| Formula | Space group | Method | Formation energy [eV/atom] |
|---|---|---|---|
| Cu1 Te4 Tl2 V1 | Fddd, #70 | r2SCAN+rVV10 | -0.28 |
| Al2 Hf1 Os3 Pt1 Sr1 Zr1 | Pmmn, #59 | PBEsol | -0.58 |
| In7 Na1 Sb7 | P$\bar{3}$m1, #164 | r2SCAN+rVV10 | -0.20 |
| Hf2 N2 Sc1 | Immm, #71 | r2SCAN | -1.59 |